Simulation summary

1. MgAuAs (space group Pnma), (010) surface: r²SCAN+rVV10 ionization energy 4.70 eV
2. BiCrBPTe6 (space group R3): r²SCAN+rVV10 largest atomic moment 3.10 μB, magnetisation 0.12 T, lead of parallel spins over the best other order 6 meV per magnetic atom
3. BeAl2SiN4 (space group Pc): G₀W₀@r²SCAN calculated least direct gap by G0W0 with spin-orbit coupling 7.31 eV, calculated excess of the least direct gap over the band gap by G0W0 with spin-orbit coupling 0.02 eV
4. Ti2Si5 (space group Cmcm): r²SCAN density 3.57 g/cm³, energy above competing phases 224 meV/atom, cohesive energy 4.92 eV/atom, states at Fermi level 0.33 per eV per atom